Computed values

At the r2SCAN level, Cd5Hg2S6Se (Imm2) (ε_[100] = -1%, uniaxial) (remark: without LO-TO splitting) shows a highest Γ-point phonon frequency of 289 1/cm.
At the PBEsol level, SrLa2S2H4 (I4/mmm) shows a lowest zone-center optical phonon frequency (negative if imaginary) of 74.83 1/cm, a mean clamped-ion dielectric constant of 6.550 and a direction-averaged n(0) of 2.559.